SnZnF₄ (No. 36) by r2SCAN+rVV10 → formation energy per atom -2.51 eV per atom
IrBaGe₃ (No. 107) by r²SCAN → mean atomic volume 21.3 A^3/atom
Li2TiF6 (P42/mnm) by HSE → formation energy per atom -3.40 eV per atom
MoSr₃O₆ (No. 148) by HSE → computed minimum direct energy gap 4.01 eV, calculated density 4.77 g cm⁻³, signed distance to the hull of all other phases (positive above) 7 meV atom⁻¹
PdFe₂ (210) surface (No. 227) by r²SCAN → work function φ 4.17 eV
wurtzite-derived orthorhombic SnZnN₂ (No. 33) by r2SCAN+rVV10 → maximum acousto-optical figure of merit n⁶p²/(ρv³) for longitudinal sound waves 12.73 10⁻¹⁵ s³/kg, Brillouin figure (n⁷p²/ρv)_max 1390 10⁻⁹ m² s/kg, pressure derivative of the average refractive index (dn/dP) -10.46 10⁻³ per GPa, stress-optical constant C_max 4.90 per TPa
ZrLaSbO₆ (No. 33) by r2SCANh → formation energy per atom -2.99 eV per atom
La₂O₂Se (No. 164) by r²SCAN → K0 97 GPa